Q: What does r²SCAN give for Sr_Nb in ζ-diniobium pentoxide (remark: the spin is unsure)?
A: The μ_Sr in the PAW sphere at defect charge state q = 0 is 0.00 μ_B.